Computed values

Q: What does r2SCAN meta-GGA give for the (107) face of tetragonal Al3Co2Mn2 [I4/mmm]?
A: The vacuum work function is 4.7 eV.

Task: estimate the r2SCAN meta-GGA result for the (100) face of tetragonal NbSe4 [P4/mcc].
Answer: vacuum work function 5.4 eV

Q: What does r2SCAN meta-GGA give for the (110) face of monoclinic CoMo [P21/m]?
A: The vacuum work function is 4.4 eV.

Q: What does r2SCAN meta-GGA give for the (211) face of cubic InSbV6 [Pm-3]?
A: The vacuum work function is 4.0 eV.

Task: estimate the r2SCAN meta-GGA result for the (110) face of tetragonal CaPd4Si2 [P42/mnm].
Answer: vacuum work function 4.7 eV

Task: estimate the r2SCAN meta-GGA result for the (001) surface of MnCoAl [Cmcm].
Answer: vacuum work function 4.5 eV

Q: What does r2SCAN+rVV10 give for the (0001) face of hexagonal FrHgSb [P63/mmc]?
A: The vacuum work function is 1.5 eV.

Task: estimate the r2SCAN meta-GGA result for the (11-20) face of trigonal Fe2GaGeMn2 [P3m1].
Answer: vacuum work function 4.5 eV

Task: estimate the r2SCAN meta-GGA result for the (331) face of cubic Pt2ScSn [Fm-3m].
Answer: vacuum work function 4.3 eV

Q: What does r2SCAN meta-GGA give for the (031) face of triclinic Al11Mn4?
A: The vacuum work function is 4.2 eV.

Task: estimate the r2SCAN meta-GGA result for the (100) face of cubic CsK2P [Fm-3m].
Answer: vacuum work function 1.7 eV

Task: estimate the r2SCAN meta-GGA result for the (010) face of orthorhombic Co2MnSi [Imm2].
Answer: vacuum work function 4.5 eV

Task: estimate the r2SCAN meta-GGA result for the (101) surface of Fe4Co4C [I4/mmm].
Answer: vacuum work function 4.6 eV

Q: What does r2SCAN meta-GGA give for the (106) surface of MoFe3Al6Si2 [P4/mmm]?
A: The vacuum work function is 4.6 eV.

Task: estimate the r2SCAN meta-GGA result for the (130) face of orthorhombic GaMn3N [Cmcm].
Answer: vacuum work function 4.2 eV

Q: What does r2SCAN meta-GGA give for the (113) face of tetragonal Pt6TaV [P4/mmm]?
A: The vacuum work function is 5.0 eV.

Task: estimate the r2SCAN meta-GGA result for the (001) face of monoclinic AlBe3Mn12Nb8 [P2/m].
Answer: vacuum work function 3.9 eV

Q: What does r2SCAN meta-GGA give for the (01-15) surface of Sc4NbS8 [R-3m]?
A: The vacuum work function is 5.1 eV.

Task: estimate the r2SCAN meta-GGA result for the (130) face of tetragonal N4OTi4 [I4/m].
Answer: vacuum work function 3.3 eV

Q: What does r2SCAN meta-GGA give for the (001) face of orthorhombic In3Ni2Rh [Cmmm] (no spin)?
A: The vacuum work function is 4.3 eV.

Q: What does r2SCAN meta-GGA give for the (10-12) face of hexagonal CTi3 [P63/mmc]?
A: The vacuum work function is 3.4 eV.

Task: estimate the r2SCAN meta-GGA result for the (001) face of tetragonal Ba2Fe3Ge4Pd [P42/mcm].
Answer: vacuum work function 1.4 eV

Q: What does r2SCAN meta-GGA give for the (103) surface of ScMnCoSi2 [P4/nmm]?
A: The vacuum work function is 4.1 eV.

Q: What does r2SCAN meta-GGA give for the (100) face of cubic PRh2 [Fm-3m]?
A: The vacuum work function is 4.9 eV.